{"formula": "TaV2Ru", "sg": "F-43m", "case": "neutral V vacancy (next to 4 Ta and 4 V), 32-atom cell, from the pure elements", "xc": "r2SCAN+SOC", "formation energy [eV]": 1.85}
{"formula": "RbKAlF5", "sg": "Pmmm", "xc": "GGA-PBEsol", "theoretical largest gap near EF [eV]": 6.470, "theoretical HOMO-LUMO gap [eV]": 6.470}
{"formula": "SrNbNO2", "sg": "P4mm", "case": "Ba substituting for Sr, 1 in 8", "xc": "PET-OMAD-S (machine-learned potential)", "substitution energy [eV]": 0.18}
{"formula": "CaNi4Ge6", "sg": "I-42m", "xc": "MACE-MPA-0 (machine-learned potential)", "incompressibility [GPa]": 100}